Simulation summary

formula & space group & functional & mean distance from the Bi site to its 6 nearest neighbours [Å] \\
\hline
Ge$_3$Bi$_2$Se$_3$Te$_3$ & C2/m & PBEsol & 2.976 \\